| compound | case | functional | remark | result |
|---|---|---|---|---|
| N,N'-dimethylacetamidinate (Me-amd) dissociation Al(Me-amd)(C2H5)2* → Al(C2H5)2* + Me-amd* on Al/Co-terminated CoAl(110) | Me-amd: N,N'-dimethylacetamidinate | harmonic transition-state theory on r2SCAN+rVV10//rev-vdW-DF2 | the same calculation in rev-vdW-DF2 missed its lab check on barriers; the slab's lower magnetic state isn't used | log10 of the forward rate constant in s⁻¹ (200 °C) 11.6; log10 of the forward rate constant in s⁻¹ (300 °C) 11.9; log10 of the forward rate constant in s⁻¹ (400 °C) 12.1; log10 of the backward rate constant in s⁻¹ (300 °C, per site at unit coverages) 8.1; log10 of the reaction probability per collision from the gas (300 °C) 0.0 |
| SiN(C(CH3)(NCH3))(CH3)* → Me-amd* + Si* on Rh(111) | Me-amd: N,N'-dimethylacetamidinate | harmonic transition-state theory on r2SCAN+rVV10//rev-vdW-DF2 | the same calculation in rev-vdW-DF2 missed its lab check on barriers; the slab's lower magnetic state isn't used | log10 of the forward rate constant in s⁻¹ (200 °C) 8.3; log10 of the forward rate constant in s⁻¹ (300 °C) 9.1; log10 of the forward rate constant in s⁻¹ (400 °C) 9.6; log10 of the backward rate constant in s⁻¹ (300 °C, per site at unit coverages) 8.2 |
| bond scission of adsorbed (CH3)2NNH2 that gives CH3N(CH2)NH2* and H* on copper (111) | - | harmonic transition-state theory on optB88-vdW//rev-vdW-DF2 | the same calculation in rev-vdW-DF2 missed its lab check on barriers | log10 of the forward rate constant in s⁻¹ (200 °C) 1.9; log10 of the forward rate constant in s⁻¹ (300 °C) 3.9; log10 of the forward rate constant in s⁻¹ (400 °C) 5.3; log10 of the backward rate constant in s⁻¹ (300 °C, per site at unit coverages) 9.2; log10 of the reaction probability per collision from the gas (300 °C) -5.7 |
| bond scission of adsorbed CH3NC(CH3)O that gives CH3C(O)NCH2* and H* on ruthenium (0001) | - | harmonic transition-state theory on optB88-vdW//rev-vdW-DF2 | the same calculation in rev-vdW-DF2 missed its lab check on barriers | log10 of the forward rate constant in s⁻¹ (200 °C) 7.6; log10 of the forward rate constant in s⁻¹ (300 °C) 8.5; log10 of the forward rate constant in s⁻¹ (400 °C) 9.2; log10 of the backward rate constant in s⁻¹ (300 °C, per site at unit coverages) 5.8 |
| conversion of the ring species cyclo[C(CH2CH3)(O)CHCHCHCH]* to cyclo[C(CH2CH3)(O)CHCCHCH]* with release of H* onto Ir(211) | - | harmonic transition-state theory on optB88-vdW//rev-vdW-DF2 | the same calculation in rev-vdW-DF2 missed its lab check on barriers | log10 of the forward rate constant in s⁻¹ (200 °C) 3.3; log10 of the forward rate constant in s⁻¹ (300 °C) 5.0; log10 of the forward rate constant in s⁻¹ (400 °C) 6.2; log10 of the backward rate constant in s⁻¹ (300 °C, per site at unit coverages) 8.0 |
| MoO2Cl2(ads) → MoO2Cl(ads) + Cl(ads) on Si-terminated Mo3Si(110) | - | harmonic transition-state theory on optB88-vdW//rev-vdW-DF2 | the same calculation in rev-vdW-DF2 missed its lab check on barriers; it probably has a faster way to split | log10 of the forward rate constant in s⁻¹ (200 °C) 9.4; log10 of the forward rate constant in s⁻¹ (300 °C) 10.0; log10 of the forward rate constant in s⁻¹ (400 °C) 10.5; log10 of the backward rate constant in s⁻¹ (300 °C, per site at unit coverages) 8.3; log10 of the reaction probability per collision from the gas (300 °C) 0.0 |
| SiF2CH3_ad → SiFCH3_ad + F_ad on IrSi (011) (Si-terminated, axes b < a < c) | - | harmonic transition-state theory on RPBE//rev-vdW-DF2 | - | log10 of the forward rate constant in s⁻¹ (200 °C) 11.3; log10 of the forward rate constant in s⁻¹ (300 °C) 11.5; log10 of the forward rate constant in s⁻¹ (400 °C) 11.6; log10 of the backward rate constant in s⁻¹ (300 °C, per site at unit coverages) 6.0 |
| the reaction Ti(NH)Br4* → TiBr4* + NH* on N/Ti-terminated TiN(100) | - | harmonic transition-state theory on rev-vdW-DF2 | this method missed its lab check on barriers | log10 of the forward rate constant in s⁻¹ (200 °C) -9.7; log10 of the forward rate constant in s⁻¹ (300 °C) -5.8; log10 of the forward rate constant in s⁻¹ (400 °C) -3.0; log10 of the backward rate constant in s⁻¹ (300 °C, per site at unit coverages) -2.9 |
| elementary step *C2H4 → *CH2CH + *H on tetragonal-phase MoSi2(110) with mixed Mo/Si termination | - | harmonic transition-state theory on optB88-vdW//rev-vdW-DF2 | the same calculation in rev-vdW-DF2 missed its lab check on barriers | log10 of the forward rate constant in s⁻¹ (200 °C) 8.1; log10 of the forward rate constant in s⁻¹ (300 °C) 9.0; log10 of the forward rate constant in s⁻¹ (400 °C) 9.7; log10 of the backward rate constant in s⁻¹ (300 °C, per site at unit coverages) 8.7; log10 of the reaction probability per collision from the gas (300 °C) 0.0 |
| surface reaction AlH(N(CH3)3)(ads) → Al(N(CH3)3)(ads) + H(ads) on Al3Sc(111) with Al/Sc termination | - | harmonic transition-state theory on RPBE//rev-vdW-DF2 | - | log10 of the forward rate constant in s⁻¹ (200 °C) 10.2; log10 of the forward rate constant in s⁻¹ (300 °C) 10.7; log10 of the forward rate constant in s⁻¹ (400 °C) 11.1; log10 of the backward rate constant in s⁻¹ (300 °C, per site at unit coverages) 7.7 |
| NH3(ads) → NH2(ads) + H(ads) on Mo(110) at a N(CH3)2 precoverage of 2.7 nm⁻² | 1.12 nm² of surface per periodic cell | harmonic transition-state theory on RPBE//rev-vdW-DF2 | - | log10 of the forward rate constant in s⁻¹ (200 °C) 6.9; log10 of the forward rate constant in s⁻¹ (300 °C) 7.8; log10 of the forward rate constant in s⁻¹ (400 °C) 8.4; log10 of the backward rate constant in s⁻¹ (300 °C, per site at unit coverages) -1.1 |
| decomposition of adsorbed SiBrI3 to adsorbed SiI3 and adsorbed Br on silicon-terminated TiSi(210) (indexed with b < c < a) | - | harmonic transition-state theory on rev-vdW-DF2 | this method missed its lab check on barriers; an adsorbate has partly split; it probably has a faster way to split; no saddle was found on the path | log10 of the forward rate constant in s⁻¹ (200 °C) 11.0; log10 of the forward rate constant in s⁻¹ (300 °C) 11.4; log10 of the forward rate constant in s⁻¹ (400 °C) 11.7; log10 of the backward rate constant in s⁻¹ (300 °C, per site at unit coverages) 5.3 |